First-principles data

alpha-quartz silicon(IV) oxide, S_O–Ge_Si complex, -1 charge state, S = 1/2, symmetry close to C1 by r2SCAN on HSE06 geometries (remark: a lower, rearranged state exists) => total net spin on germanium atoms 0.39 electrons, total net spin on oxygen atoms 0.28 electrons, total net spin on sulfur atoms 0.31 electrons, total net spin on silicon atoms 0.01 electrons
tetragonal germanium(IV) oxide, point defect Rh_Ge, charge +1, S = 1, approximately D2h symmetry by r2SCAN on HSE06 geometries => total net spin on germanium atoms -0.01 electrons, total net spin on oxygen atoms 1.02 electrons, total net spin on rhodium atoms 1.00 electrons
hexagonal lanthanum sesquioxide (space group P3̄m1, #164), point defect Ge_La, -2 charge state, S = 1/2, symmetry close to C1 by HSE06 (remark: this charge is never the stable one) => total net spin on germanium atoms 0.50 electrons, total net spin on lanthanum atoms 0.15 electrons, total net spin on oxygen atoms 0.35 electrons